Q: What does r2SCAN give for Mn2TiO6 (space group Pnnm)?
A: The heat of formation is -2.4 eV atom⁻¹.

Task: estimate the r2SCAN result for Zr3N4 (space group I4/mmm).
Answer: heat of formation -1.6 eV atom⁻¹

Q: What does PBEsol give for KTi5O4Te2 (space group P4/mmm)?
A: The heat of formation is -2.1 eV atom⁻¹.

Task: estimate the r2SCAN result for Nb2CoSi2 (space group Immm).
Answer: heat of formation -0.7 eV atom⁻¹